With rev-vdW-DF2, we obtain for the reaction Ru(dmpd)* + O* → Ru* + CH3C(CH2)CHC(CH3)CH2O* on Ru(0001) (dmpd: 2,4-dimethylpentadienyl) (remark: this method puts whole depositions too far uphill) a ΔE of reaction with adsorbates at infinite separation of 0.80 eV.

With RPBE//rev-vdW-DF2, we obtain for the reaction Mo(PhEt)2* → Mo(cyclo[C(CHCH3)CHCHCHCHCH])(PhEt)* + H* on Mo(110) precovered with 9.1 O per nm² (1.75 nm² cell, PhEt: ethylbenzene) (remark: this method puts whole depositions too far uphill; includes a transfer of charge that depends on the cell, and is probably overstated) a ΔE of reaction with adsorbates at infinite separation of 0.73 eV.